DFT results

When reacted NF3 (split into CH3F2N (with CH3 from the slab, with no bond to the surface) and F (on Si)) on α-cristobalite SiO2(101) with 2.4 OSiMe3 and 2.4 OH per nm² (coverage 0.61 per nm²) is calculated with r²SCAN on r²SCAN+rVV10 geometries (remark: one of several forms of this termination; other products may be lower), the shift of the vacuum level by the adsorbate (relative to the adsorbate-free surface) is 0.51 eV.